## Zr12C6AsP2Se3 in P-62m
SevenNet-0 (machine-learned potential) results
vt (polycrystal): 3.420 km/s
Debye temperature ΘD from the average sound velocity: 446.5 K

## Ba6Mg6In4GaGe in P-62m, no. 189
r2SCAN meta-GGA results
remark: doubtful: it relaxed to a cell whose proportions differ from the given one's by over 8%
vt (polycrystal): 1.728 km/s
Debye temperature ΘD from the average sound velocity: 178.9 K